Simulation summary

| Crystal | Case | Functional | Remark | log10 of the surface reaction rate constant relative to the adsorbed state, k in s⁻¹, T = 250 °C |
|---|---|---|---|---|
| clean W(110) | reaction Hf(MeCp)2Me(OMe) → Hf(MeCp)2(OMe)* + Me* (Hf(MeCp)2Me(OMe) = methoxo(methyl)bis(methylcyclopentadienyl)hafnium) at a full inhibitor layer of 3-hexyne (bound by hexyne → C6H9* + ½ H2; 3.4 per nm²), 1.48 nm² cell, gas at 10 Pa | transition-state theory on optB88-vdW//r2SCAN+rVV10 | not checked against measurements; with estimated vibrations | -17.5 |
| clean Ru(0001) | reaction Ti(NMe2)4 → Ti(NMe2)3* + NMe2* (Ti(NMe2)4 = tetrakis(dimethylamido)titanium) at a full inhibitor layer of bis(dimethylamino)dimethylsilane (bound by SiMe2(NMe2)2 → SiC6H17N2* + ½ H2; 1.9 per nm²), 1.57 nm² cell, gas at 10 Pa | transition-state theory on rev-vdW-DF2//r2SCAN+rVV10 | not checked against measurements; a structure isn't fully relaxed; from a constrained structure, not a true saddle; the inhibitors move aside, over an unknown barrier; with estimated vibrations | -17.6 |
| amorphous Al2O3 surface with an OH density of 7.2 nm⁻² | reaction Mo(cht)(CO)3 → Mo(cht)(CO)2* + CO (Mo(cht)(CO)3 = tricarbonyl(cycloheptatriene)molybdenum) at a full inhibitor layer of aniline (bound by aniline + OH* → C6H6N* + H2O; 4.5 per nm²), less one molecule per cell,, 1.11 nm² cell, gas at 10 Pa | transition-state theory on HSE06-D3(BJ)//r2SCAN+rVV10 | not checked against measurements; from a constrained structure, not a true saddle; one patch of a glass that a learned potential made; the slab has a lower form; with estimated vibrations | -34.8 |
| amorphous SiO2 surface with an OH density of 4.1 nm⁻² | reaction [C2H3O2]* + Ta(NMe2)5 → NMe2* + [C2H3O2]Ta(NMe2)4 (Ta(NMe2)5 = pentakis(dimethylamido)tantalum) at a full inhibitor layer of acetic acid (bound by AcOH + OH* → C2H3O2* + H2O; 3.4 per nm²), less one molecule per cell,, 1.45 nm² cell, gas at 10 Pa | transition-state theory on rev-vdW-DF2//r2SCAN+rVV10 | not checked against measurements; an unconfirmed saddle; one patch of a glass that a learned potential made; the slab has a lower form; with estimated vibrations | -1.2 |
| β-Si3N4(0001) with 6.0 OH/nm² and 6.0 NH/nm² | reaction N-H* + Ru(EtCp)(NC4H4) → N-Ru(EtCp)* + pyrrole (Ru(EtCp)(NC4H4) = (ethylcyclopentadienyl)(pyrrolyl)ruthenium), 1.50 nm² cell, gas at 10 Pa | transition-state theory on rev-vdW-DF2//r2SCAN+rVV10 | this method missed its lab check on sticking probabilities; a higher saddle may lie on the way; other bonds change too; the saddle may be that of another motion; the slab has a lower form; with estimated vibrations | -0.7 |
| amorphous HfO2 surface with an OH density of 6.7 nm⁻² | reaction HfCl4 → HfCl3* + Cl* at a full inhibitor layer of butanethiol (bound by BuSH + OH* → C4H9S* + H2O; 3.3 per nm²), less one molecule per cell,, 1.19 nm² cell, gas at 10 Pa | transition-state theory on optB88-vdW//r2SCAN+rVV10 | not checked against measurements; one patch of a glass that a learned potential made; with estimated vibrations | 1.9 |